Simulation summary

Formula; Space group; measured; Functional; E_form [eV per atom]
RbTaCl6; Fm-3m; RbTaCl6 (phase not stated): formation enthalpy -1363.9 kJ/mol (single crystal, 298 K); r2SCAN+rVV10; -1.77
RbTl2AlF6; Fm-3m; -; r2SCAN0; -3.00
BeB5P3; P-42m; -; GGA-PBE; -0.08
NaPt3Cd4; P4/mmm; -; r²SCAN; -0.32
ZrMnAs; Pnma; -; r²SCAN; -0.87
Rb3GdO3; P213; -; r²SCAN; -1.92
La2PtAs2; P63/mmc; -; r²SCAN; -1.61
ZrCrGe; Pnma; -; r²SCAN; -0.58
Li4(BF4)3F; R3; -; GGA-PBE; -2.96
Lu4Ni; P21/c; -; GGA-PBE; -0.20
NaOs2O6; Fm-3m; -; r²SCAN; -1.25
LiBeCl3; C2; -; r²SCAN; -1.78